Calculated properties

S1 Sb1 Sc2 (space group Pnma, orthorhombic), diffusion of interstitial sulfur, path: the easiest by r²SCAN on a learned potential's paths => activation barrier for hopping 0.90 eV
Al1 Cu2 In1 S4 (space group I-42m, tetragonal), aluminum-on-indium antisite, in the growth limit that most favours this defect by r²SCAN with HSE06 band edges => formation energy (charge 0, Fermi level at VBM) 0.15 eV